Simulation summary

InGaZnO₄ with an amorphous structure, O atom (bonded to 1 In, 1 Ga and 1 Zn; 2.93 Å from the defect) at interstitial H (charge -1; as H on metal; nearest metals In at 1.8 Å, Zn at 2.0 Å, Ga at 2.9 Å, Ga at 3.0 Å and Ga at 3.2 Å); DFT-r2SCAN (remark: such values missed their lab check; a learned potential made the glass; usually not the lowest form at this charge; includes a lasting rearrangement of the glass); C_Q (e²qQ/h) of ¹⁷O 5.25 MHz; asymmetry parameter η of the electric field gradient tensor 0.81
NH₃ adsorbed on (0001)-oriented ruthenium after prior adsorption of 1.3 C₅H₅ groups per nm², A = 1.59 nm²; r2SCAN+rVV10//rev-vdW-DF2 (remark: the same calculation in rev-vdW-DF2 missed its lab check on clean surfaces; the clean surface's cell may differ in width); adsorption energy penalty vs. the clean surface (positive = weaker binding) 0.17 eV
ligand redistribution SiHCl₃(g) + Si₂H₆(g) → SiH₂Cl₂(g) + SiH₃SiH₂Cl(g); ωB97X-D3(BJ); ΔS_rxn at 298 K and 1 bar 20.4 J/(mol K); zero-point energy correction to the reaction enthalpy 2.2 kJ mol⁻¹
single Sb_Al defect 2.8 Å beneath the Al-terminated RuAl(100) surface; RPBE on rescaled rev-vdW-DF2 geometries (remark: the same calculation in rev-vdW-DF2 missed its lab check on pure metals); substitution energy E_sub with SbH₃ gas minus 3/2 H₂ as the Sb reservoir and solid Al as the Al reservoir 0.30 eV; E_seg (vs. equivalent site 5.8 Å deep, negative when this site is preferred) 0.22 eV
gas-phase reaction ZrCp(OiPr)3 → ZrCpH(OiPr)2 + Me2CO; transition-state theory on ωB97M-V//PBE0-D3(BJ) (remark: not checked against measurements; the saddle lies below the separated products); log10 k∞ (s⁻¹) at 200 °C -8.4; log10 k∞ (s⁻¹) at 300 °C -4.7; log10 k∞ (s⁻¹) at 400 °C -2.1
copper (Cu) (Fm3̄m), free-standing 0.62 nm thick (111) film, 3-atomic-layer slab, ordered H adsorption on the top side at a coverage of 9 × 10¹⁴ atoms/cm², conduction along [101̄] at 300 K; DFT-r2SCAN (remark: not checked against measurements); conductance per unit width in the ballistic limit (Fermi energy shifted by -0.2 eV) 6.21 G₀/nm; conductance per unit width in the ballistic limit (Fermi energy shifted by -0.1 eV) 5.66 G₀/nm; conductance per unit width in the ballistic limit (Fermi energy shifted by +0.1 eV) 5.15 G₀/nm; conductance per unit width in the ballistic limit (Fermi energy shifted by +0.2 eV) 5.79 G₀/nm
amorphous-phase MgSiO₃, reaction Si-O + NH3 → Si-NH2 + H-O of one molecule with one Si-O bond, attack on Si in one SiO4 unit, breaking a representative 1.61 Å bond to O with 1 Si and 3 Mg neighbors at 82°, 99° and 113° to that bond; transition-state theory on r2SCAN+rVV10 (remark: not checked against measurements; a learned potential made the glass; other bonds change too; the search is unsure in glasses with a metal; the attacked bond doesn't fully break; no tunnelling or back reaction); log10 of the rate in s⁻¹, normalized per bond, at the equilibrium gas loading for 1 bar and 400 °C -13.8; log10 of the rate in s⁻¹, normalized per bond, at the equilibrium gas loading for 1 bar and 900 °C -5.9
non-crystalline In–Ga–Zn oxide with [In]:[Ga]:[Zn] = 2:1:2, O atom (bonded to 1 In, 1 Ga and 2 Zn; 3.92 Å from the defect) at interstitial H (charge -1; as a hydroxyl; nearest metals Zn at 2.6 Å, In at 2.7 Å, In at 2.7 Å, Zn at 2.9 Å and In at 2.9 Å); DFT-r2SCAN (remark: such values missed their lab check; a learned potential made the glass; it may ionize in a larger cell; metals trap two of the electrons, and in HSE06 such forms are almost never as stable as charge +1); C_Q (e²qQ/h) of ¹⁷O -2.22 MHz; asymmetry parameter η of the electric field gradient tensor 0.66
Si₄₂C₁₀O₆₄ model of amorphous silicon oxycarbide containing 9 at.% carbon and no hydrogen, reaction Si-O + HF → Si-F + H-O of one molecule with one Si-O bond, for one representative 1.6 Å Si–O bond, attacked Si coordinated by 3 O and 1 C, leaving O by 2 Si, Si–O–Si angle 131°; r2SCAN+rVV10 (remark: barely checked against measurements; the glass is a bond-switching model; probably about 0.2 eV too low, to judge by coupled cluster on molecules; the attacked bond doesn't fully break; a higher saddle may lie on the way); TS energy (relative to the isolated molecule and bare glass) 1.06 eV; reaction barrier measured from the molecule's most stable state beside the bond 1.48 eV
w-aluminium nitride, K(Al) center, minimum-energy configuration at every charge state; DFT-r2SCAN (remark: not checked against measurements); relaxation volume ΔV_rel of the -1 charge state, Fermi energy at the valence band edge 15.9 Å^3; relaxation volume in charge state -1 with the Fermi level at the conduction band minimum 9.2 Å^3; gradient of formation energy against tensile biaxial strain, (001) plane, charge -1, p-type limit (EF at VBM) -448 meV/%; strain derivative of the defect formation energy for uniaxial stress along [100] (tensile strain positive), charge state -1, EF at the VBM, minimum over defect orientations -165 meV/%; maximum strain derivative of the defect formation energy over orientations, uniaxial tension along [100], charge state -1, Fermi level at the VBM -149 meV/%
non-crystalline In–Ga–Zn oxide with [In]:[Ga]:[Zn] = 1:3:2, Ga atom (bonded to 4 O; 2.72 Å from the defect) at interstitial H (charge -1; as H on metal; nearest metals In at 1.8 Å, Ga at 2.7 Å, Ga at 2.7 Å, Zn at 2.8 Å and Zn at 2.9 Å); HSE06 on r2SCAN geometries (remark: such values missed their lab check; a learned potential made the glass; usually not the lowest form at this charge); NQCC C_Q for Ga-71 -19.4 MHz
V_O in amorphous In-Ga-Zn-O (In:Ga:Zn = 3:1:1 at. ratio), simulation cell of 168 atoms, sample ID 2; HISS (remark: a learned potential made the glass; not checked against measurements); long-range migration enthalpy Em from the ground-state site, q = +2 1.69 eV
SiBr₂Cl₂ adsorbed on the (131) surface of C54-phase TiSi₂ with mixed Si/Ti termination (lattice parameters a < b < c); rev-vdW-DF2 (remark: some starts fell apart, so it may be short-lived); d_min(Cl–Ti), adsorbate Cl to surface Ti 2.64 Å; adsorbate Cl–Si bond length 2.12 Å; longest Si–Br bond in the adsorbed species 2.21 Å
clean W(110) surface, 1-hexyne adsorbed, supercell area of 1.13 nm²; optB88-vdW//r2SCAN+rVV10 (remark: not checked against measurements); E_ads of the molecule (negative = bound) -4.44 eV
isolated neutral As–Pt atom pair, lowest electronic state found, head-on collision, vs. center-of-mass energy; scalar-relativistic PBE0 (remark: not checked against measurements); internuclear separation at closest approach for E = 300 eV 0.918 Å; internuclear separation at closest approach for E = 1000 eV 0.680 Å; internuclear separation at closest approach for E = 3000 eV 0.503 Å
gas-phase dissociation Hf(MeCp)2(OMe) → Hf(MeCp)2 + OCH3; PBE0-D3(BJ)//ωB97X-D3(BJ) (remark: not checked against measurements; a ground state's spin is unsure); bond dissociation energy (BDE) at 0 K 4.88 eV
clean Mo(110) surface, O atom (bonded to C; one of 3 alike) of intact adsorbed W(CO)6, adsorbed at an areal density of 0.89/nm²; r2SCAN on r2SCAN+rVV10 geometries (remark: partly dissociated, with a bond stretched by over 18%; a charge-transfer final state, so the main line may lie higher); Bader charge of O with the core hole (hole charge included) -0.72 e; screening electrons gained by the adsorbate with the core hole (Bader count, which overstates charge transfer) 0.86
isolated neutral O–Ca atom pair, lowest-energy state found, ratio of the interatomic potential to the unscreened nuclear repulsion; scalar-relativistic r2SCAN (remark: not checked against measurements); Coulomb screening factor for atoms 1.4 Å apart -0.000781; Coulomb screening factor for atoms 1.5 Å apart -0.00209
H-transfer step from adsorbed C₂H₆ to the Ir(211) surface, C₂H₆* → C₂H₅* + H*; harmonic transition-state theory on rev-vdW-DF2 (remark: this method missed its lab check on barriers); log10 of the forward rate constant in s⁻¹ at 200 °C 10.7; log10 of the forward rate constant in s⁻¹ at 300 °C 11.0; log10 of the forward rate constant in s⁻¹ at 400 °C 11.2; log10 of the reverse reaction rate per site in s⁻¹ at unit coverages and 300 °C 4.0; log10 of the reactive sticking coefficient at 300 °C -0.5
wurtzite beryllia, Znᵢ center; r2SCAN with HSE06 band edges (remark: a lower state may be missing; the guest may have taken a host atom's site; such peaks were too low in GaN); luminescence peak if a centre of charge +1 captures a hole radiatively 3.95 eV
Ru(CH3C(CH2)C(CH2)CH2)(CO)3 adsorbed on Ru/Si-terminated CsCl-type RuSi(110); rev-vdW-DF2; net Bader charge of the adsorbate -0.84 e; Δφ on adsorption at 1.7 nm² per adsorbate -0.18 eV; wavenumber of the stiffest harmonic adsorbate mode 3179 cm⁻¹
bare TiN(100), MoCl5 adsorbed on a full inhibitor layer of butylphosphonic acid (bound by BuPO3H2 → PC4H10O3* + ½ H2; 5.6 per nm²), 1.78 nm² cell, gas at 10 Pa; transition-state theory on r2SCAN+rVV10 (remark: not checked against measurements; the adsorbed precursor is ionized, so this holds only at about one per cell; with estimated vibrations); log₁₀ of the equilibrium fractional surface coverage of the undissociated molecule at 400 °C, reactions excluded -3.9
amorphous In-Ga-Zn oxide (In:Ga:Zn = 5:1:6), In atom (bonded to 6 O; 3.15 Å from the defect) at interstitial H (charge +1; as a hydroxyl; nearest metals Zn at 2.3 Å, In at 2.4 Å, In at 2.5 Å, Zn at 2.6 Å and In at 3.0 Å); DFT-r2SCAN (remark: not checked against measurements; a learned potential made the glass; without the cell's charged background, about 0.2 eV higher per unit of positive charge; with the core hole its sign may differ); In 1s binding energy shift in the initial-state approximation, relative to the In mean in the pristine film -0.19 eV; In 1s binding energy shift in the initial-state approximation, relative to the same atom without the defect 0.12 eV
M-phase (P21/c) Hf₀.₅Zr₀.₅O₂ (010) film with 8 layers of metal ions and vacuum on both sides, alternating Hf and Zr planes, bare surfaces; r2SCAN+rVV10 (remark: the same calculation in HSE06 missed its lab check; the k-mesh can miss a band edge); ionisation energy from the bulk band edge (face with the higher vacuum level) 8.17 eV; IE from the bulk valence band edge (lower-E_vac face) 8.14 eV